Ga$_{4}$AsPSb$_{2}$ (space group Pm), S at the P position ($\mathrm{S_{P}}$), 1 of 4 replaced | r²SCAN+D4 | calculated widest band gap in the vicinity of the Fermi level 0.263 eV | calculated HOMO-LUMO gap 0.000 eV
ordered BaSe$_{0.75}$S$_{1.25}$ (space group P1) | r2SCAN meta-GGA | highest Γ-point phonon frequency of the simulation cell 464.0 1/cm | mixing energy relative to BaSe$_{2}$ and BaS$_{2}$ in the C2/c structure 14.50 meV atom⁻¹